Simulation summary

compound	space group	method	Re(ε) at 633 nm	imaginary part of the dielectric function at 633 nm
SrTiRh	P4/nmm	DFT-r2SCAN	0.94	15
MnCr2SbO8	Cmmm, no. 65	r2SCAN+U	5.9	0.73
HfTiB3	Cmcm	DFT-r2SCAN	7.2	18
BaNiRhSn2	I-4m2	DFT-r2SCAN	0.30	14
La4P2Te	R-3m	r2SCAN+rVV10	3.6	5.2
YPtCuIn	F-43m, no. 216	DFT-r2SCAN	-9.1	8.7
Zr2Ni3Ga	P63/mmc	DFT-r2SCAN	-3.4	26
Pd6GeBi2	Immm, no. 71	DFT-r2SCAN	-7.4	16
SrTe3	P4/mmm	r2SCAN+rVV10	-9.2	1.3
ScIr3B3	P63/m, no. 176	DFT-r2SCAN	6.8	16
Sc5Ni2Al4	Pbam, no. 55	DFT-r2SCAN	-0.02	19
Sr2IrPtIn4	Amm2, no. 38	DFT-r2SCAN	-2.9	12
Zr8NbBi2	C2/m, no. 12	DFT-r2SCAN	-1.1	25
BaPd6Ge4	P-6m2	DFT-r2SCAN	-0.81	14
AgGaTe2	R3m, no. 160	r2SCAN+rVV10	6.8	3.7
Y3NbAl8	R3m	DFT-r2SCAN	3.3	30
La3Ga4Ge	I4/mcm, no. 140	DFT-r2SCAN	2.3	17
Ti2In	I4/mmm, no. 139	DFT-r2SCAN	3.2	21
Sc3Pd7	C2/m, no. 12	DFT-r2SCAN	11	22
Y2ScAuN	P4/mmm, no. 123	DFT-r2SCAN	7.5	13
Ta2NbPt3	Pmma, no. 51	DFT-r2SCAN	-4.8	31
CuZnSe2	P3m1, no. 156	DFT-r2SCAN	1.0	0.91
Ni2AuZn8	C2/m, no. 12	DFT-r2SCAN	-8.7	24
ScRhAu2	I4/mmm, no. 139	DFT-r2SCAN	8.6	24